r²SCAN predicts that ordered Si1.5Sn0.5C in P3m1 (-2.4% biaxial strain in the (0001) plane) has a density of states within about 0.2 eV of the Fermi level of 0.104 states/eV per atom, an energy relative to the unstrained cell of 13.18 meV/atom and a mean in-plane stress, positive in tension of -5.566 GPa.
PET-OMat-S (machine-learned potential) gives hexagonal ReB2 in P63/mmc (+2% uniaxial strain along [1-100]) a lowest optical phonon at the zone centre (negative if imaginary) of 147.3 cm⁻¹.
GGA-PBEsol gives L11 PtCo (remark: not the ground state) a density of states within about 0.4 eV of the Fermi level of 1.552 states/eV per atom and a largest spin moment on one atom of 1.829 μB. As measured, PtCo (CuAuI type, P4/mmm) has an ordered moment of 1.6 μB (for Co, atomically ordered).
GGA-PBE gives Pb2NbZrO6 in Fm-3m (+1% uniaxial strain along [110]) a volume of 14.2 Å³/atom.
r²SCAN gives Cu3VSe2S2 in Cmm2 (+1.2% biaxial strain in the (010) plane) a volume of 20.9 Å³/atom.
GGA-PBEsol gives Pt2CuAl in I-4m2 a density of 14.40 g/cm³, a mean distance to the nearest neighbour of 2.647 Å, a lattice constant a of 3.743 Å, a lattice constant c of 7.912 Å and a mean distance from the Pt site to its 12 nearest neighbours of 2.698 Å.
LDA predicts that 2H-Si0.5Ge0.5 has a bulk modulus of 86 GPa.
r²SCAN predicts that HfSnSe4 in Cmmm has a volume of 26.7 Å³/atom.